Computed values

formula & symmetry & method & net moment [μB/atom] \\
\hline
Ba$_2$Ti$_6$O$_{13}$ & No. 12 & r²SCAN+U & 0.0 \\
K$_4$Sn$_2$Si$_3$O$_{12}$ & No. 167 & DFT (r2SCAN) & 0.0 \\
CaCuF$_4$ & No. 140 & DFT (r2SCAN) & 0.0 \\
Ir4BeAl3 & P4/mmm & DFT (r2SCAN) & 0.0 \\
Ca$_2$Al$_2$Te$_2$S$_3$ & No. 164 & DFT (r2SCAN) & 0.0 \\
In$_{12}$Ta(PF$_6$)$_{11}$F$_6$ & No. 164 & DFT (r2SCAN) & 0.0 \\
Ti2SbTe2 & R-3m & r²SCAN+D4 & 0.0 \\
spinel Ni$_2$CoO$_4$ & No. 227 & DFT (r2SCAN) & 0.1 \\